First-principles data

Ca<sub>4</sub>CrN<sub>4</sub> in Pnma
functional: r²SCAN shifted to the HSE06 gap
refractive index in the long-wavelength limit: 2.36
optical permittivity ε<sub>opt</sub>: 5.57
real part of the complex refractive index at 589 nm: 2.57
birefringence in the long-wavelength limit: 0.024
Δn at 589 nm: 0.118
direct absorption onset at α = 1 μm⁻¹: 2.60 eV